Calculated properties

At the r²SCAN level, Ca3Mg3AlSi2 in P-62m shows a density of 2.16 g/cm³, an energy above competing phases of 27 meV/atom, a cohesive energy of 3.09 eV/atom and a states at Fermi level of 0.31 per eV per atom. According to r²SCAN, Ca2NiCu in Fm-3m has a density of 4.05 g/cm³, an energy above competing phases of 174 meV/atom, a cohesive energy of 3.12 eV/atom and a states at Fermi level of 0.61 per eV per atom. At the r²SCAN level, half-Heusler MgNiSb shows a density of 6.19 g/cm³, an energy above competing phases of -50 meV/atom, a cohesive energy of 3.41 eV/atom and a states at Fermi level of 0.48 per eV per atom. Experiment gives Mg(OH)2 (P-3m1) a density of 2360 kg/m³ (brucite, 288 K) and a cohesive energy of 2005.9 kJ/mol (enthalpy of atomisation at 298 K). At the r²SCAN level, brucite magnesium hydroxide shows a density of 2.42 g/cm³ and a cohesive energy of 4.28 eV/atom. According to r²SCAN, ordered Na0.5Li0.5ScO2 in R-3m has a density of 3.52 g/cm³, an energy above competing phases of 24 meV/atom and a cohesive energy of 5.91 eV/atom. According to GGA-PBEsol, SrThSc2Si2 in I4mm has a density of 5.30 g/cm³ and a states at Fermi level of 1.21 per eV per atom. At the r²SCAN level, CuAlGe in R-3m shows a density of 5.61 g/cm³, an energy above competing phases of 127 meV/atom, a cohesive energy of 3.82 eV/atom and a states at Fermi level of 0.30 per eV per atom. At the r²SCAN level, Y2MgNi2 in P4/mbm shows a density of 5.25 g/cm³, an energy above competing phases of 1 meV/atom, a cohesive energy of 4.17 eV/atom and a states at Fermi level of 0.68 per eV per atom.